Simulation summary

amorphous InGaZnO4 cooled from the melt at 270 K/ps, Zn atom (with a share of the trapped electrons; neighbours O at 1.97, 2.13 and 2.17 Å; nearest metal In at 2.63 Å; 1.83 Å from the defect) at an O vacancy holding one H (charge -1; as H on metal; the missing O was bonded to 2 In, 1 Ga and 1 Zn; nearest metals Zn at 1.8 Å, In at 1.8 Å, Ga at 1.9 Å, In at 2.7 Å and Ga at 3.3 Å) by LAK ΔSCF on r2SCAN geometries (remark: not checked against measurements; a learned potential made the glass; it may ionize in a larger cell; metals trap two of the electrons, and in HSE06 such forms are almost never as stable as charge +1; includes a lasting rearrangement of the glass; without the cell's charged background, about 0.2 eV higher per unit of positive charge) -> Zn 2p XPS binding energy shift vs. the mean over Zn atoms in the defect-free film -0.07 eV